Simulation summary

We ran r²SCAN+rVV10 on amorphous Sb32Ga17Te51 (remark: a learned potential made the glass) and found that its ρ is 5.703 g cm⁻³, its Young modulus is 25.4 GPa, its average coordination number is 2.92, its mean bond distance is 2.783 angstrom and its ΔE_form is -0.106 eV atom⁻¹.
When amorphous ITZO (In:Zn:Sn = 75:19:6) is calculated with DFT-r2SCAN (remark: a learned potential made the glass), the static dielectric constant ε0 is 15.8.
We ran r²SCAN+rVV10 on amorphous Si31.6Mg5.6O50.9N11.9 (remark: a learned potential made the glass) and found that its ρ is 2.541 g cm⁻³, its Young modulus is 91.1 GPa, its cation coordination number (mean) is 4.08, its mean bond distance is 1.726 angstrom and its ΔE_form is -2.54 eV atom⁻¹.
When amorphous Zn-Si-Sn-Ga-O (cation ratio Zn:Si:Sn:Ga = 51:20:17:12) is calculated with r²SCAN with HSE06's shift (remark: a learned potential made the glass), the n(633 nm) is 1.853.
When amorphous Al-Y-Si-O (cation ratio Al:Y:Si = 63:28:9) is calculated with r²SCAN+rVV10 (remark: a learned potential made the glass), the ρ is 3.673 g cm⁻³, the Young modulus is 121 GPa, the cation coordination number (mean) is 4.89, the mean bond distance is 1.965 angstrom and the ΔE_form is -3.39 eV atom⁻¹.
We ran DFT-r2SCAN on amorphous Ta36Hf22Zr22Ti20 oxide (remark: a learned potential made the glass) and found that its static dielectric constant ε0 is 19.8.
We ran r²SCAN+rVV10 on amorphous IGZO (In:Ga:Zn = 50:45:5) (remark: a learned potential made the glass) and found that its ρ is 6.194 g cm⁻³, its Young modulus is 113 GPa, its cation coordination number (mean) is 5.15, its mean bond distance is 2.046 angstrom and its ΔE_form is -1.88 eV atom⁻¹.
We ran DFT-r2SCAN on amorphous Fe54Co28B12Si6 (remark: a learned potential made the glass) and found that its ρ is 7.576 g cm⁻³, its average coordination number is 12.3, its mean bond distance is 2.503 angstrom and its ΔE_form is -0.000490 eV atom⁻¹.
We ran r²SCAN with HSE06's shift on amorphous Zr-doped Ta2O5 (13 cation % Zr) (remark: a learned potential made the glass) and found that its theoretical Eg (Tauc) is 4.72 eV and its n(633 nm) is 2.112.
We ran r²SCAN+rVV10 on amorphous Mg-Zr-Ti-La-O (cation ratio Mg:Zr:Ti:La = 29:29:26:16) (remark: a learned potential made the glass) and found that its ρ is 4.703 g cm⁻³, its Young modulus is 115 GPa, its cation coordination number (mean) is 5.78, its mean bond distance is 2.130 angstrom and its ΔE_form is -3.43 eV atom⁻¹.
We ran r²SCAN with HSE06's shift on amorphous Ga-Si-Zn-O (cation ratio Ga:Si:Zn = 51:30:19) (remark: a learned potential made the glass) and found that its n(633 nm) is 1.753.
We ran DFT-r2SCAN on amorphous Al42Sr34Ti16Hf8 oxide (remark: a learned potential made the glass) and found that its static dielectric constant ε0 is 12.6.
We ran DFT-r2SCAN on amorphous Al-Hf-Ti-O (cation ratio Al:Hf:Ti = 63:30:7) (remark: a learned potential made the glass) and found that its static dielectric constant ε0 is 12.0.
We ran r²SCAN+rVV10 on amorphous Ta-Hf-Al-O (cation ratio Ta:Hf:Al = 45:33:22) (remark: a learned potential made the glass) and found that its ρ is 7.434 g cm⁻³, its Young modulus is 102 GPa, its cation coordination number (mean) is 5.60, its mean bond distance is 1.985 angstrom and its ΔE_form is -3.26 eV atom⁻¹.
When amorphous IGZO (Zn:Ga:In = 52:36:12) is calculated with r²SCAN with HSE06's shift (remark: a learned potential made the glass), the n(633 nm) is 1.998.
We ran r²SCAN with HSE06's shift on amorphous Zr-Hf-Sc-O (cation ratio Zr:Hf:Sc = 52:37:11) (remark: a learned potential made the glass) and found that its theoretical Eg (Tauc) is 5.15 eV and its n(633 nm) is 2.142.
We ran r²SCAN with HSE06's shift on amorphous Si0.632C0.241N0.126:H (13 at.% H, 2.528 g/cc) (remark: a learned potential made the glass; this method failed a lab check: refractive index) and found that its n(633 nm) is 3.172.
When amorphous As25Ge25Se50 is calculated with r²SCAN+rVV10 (remark: a learned potential made the glass), the ρ is 4.519 g cm⁻³, the Young modulus is 21.5 GPa, the average coordination number is 2.75 and the ΔE_form is -0.103 eV atom⁻¹.
When amorphous Sn-Ga-In-Zn-O (cation ratio Sn:Ga:In:Zn = 61:19:12:8) is calculated with DFT-r2SCAN (remark: a learned potential made the glass), the static dielectric constant ε0 is 15.3.
We ran DFT-r2SCAN on amorphous Si-B-O (cation ratio Si:B = 68:32) (remark: a learned potential made the glass) and found that its static dielectric constant ε0 is 3.59.
We ran r²SCAN+rVV10 on amorphous As22Sb12Te34Se32 (remark: a learned potential made the glass) and found that its ρ is 5.146 g cm⁻³, its Young modulus is 18.0 GPa, its average coordination number is 2.44, its mean bond distance is 2.625 angstrom and its ΔE_form is -0.00235 eV atom⁻¹.
When amorphous germanium-antimony-tellurium-sulfur (5 at.% Ge, 18 at.% Sb, 19 at.% Te and 58 at.% S) is calculated with r²SCAN+rVV10 (remark: a learned potential made the glass), the ρ is 3.949 g cm⁻³, the Young modulus is 18.2 GPa, the mean bond distance is 2.444 angstrom and the ΔE_form is -0.0743 eV atom⁻¹.
We ran r²SCAN+rVV10 on amorphous Si53Mg39B8 oxynitride with 27% N (remark: a learned potential made the glass) and found that its mean bond distance is 1.825 angstrom and its ΔE_form is -2.41 eV atom⁻¹.
When amorphous Ti-Ba-O (cation ratio Ti:Ba = 59:41) is calculated with r²SCAN with HSE06's shift (remark: a learned potential made the glass), the theoretical Eg (Tauc) is 4.60 eV and the n(633 nm) is 2.021.
We ran r²SCAN with HSE06's shift on amorphous B-doped SiO2 (15 cation % B) (remark: a learned potential made the glass) and found that its theoretical Eg (Tauc) is 8.48 eV and its n(633 nm) is 1.447.
We ran r²SCAN+rVV10 on amorphous Al19.5Zr10.8Hf9.1Y2.1O31.6N26.9 (remark: a learned potential made the glass) and found that its ρ is 5.648 g cm⁻³, its Young modulus is 159 GPa, its cation coordination number (mean) is 5.07, its mean bond distance is 2.040 angstrom and its ΔE_form is -2.52 eV atom⁻¹.
We ran r²SCAN+rVV10 on amorphous Hf-Zn-Ta-O (cation ratio Hf:Zn:Ta = 37:37:26) (remark: a learned potential made the glass) and found that its ρ is 7.951 g cm⁻³, its Young modulus is 113 GPa, its cation coordination number (mean) is 5.48, its mean bond distance is 2.036 angstrom and its ΔE_form is -2.92 eV atom⁻¹.
When amorphous Si25.6Al7.5La4.5O48.7N13.7 is calculated with DFT-r2SCAN (remark: a learned potential made the glass), the energy of formation per atom is -2.581 eV atom⁻¹.
When amorphous Ta-doped TiO2 (20 cation % Ta) is calculated with r²SCAN with HSE06's shift (remark: a learned potential made the glass), the theoretical Eg (Tauc) is 4.03 eV and the n(633 nm) is 2.387.
When amorphous Si-Y-O (cation ratio Si:Y = 71:29) is calculated with DFT-HSE06 (remark: a learned potential made the glass), the theoretical energy gap including band tails is 5.81 eV.
When amorphous Zn-In-Al-O (cation ratio Zn:In:Al = 66:25:9) is calculated with r²SCAN with HSE06's shift (remark: a learned potential made the glass), the n(633 nm) is 2.049.
We ran DFT-r2SCAN on amorphous ITO (In:Sn = 86:14) (remark: a learned potential made the glass) and found that its static dielectric constant ε0 is 16.6.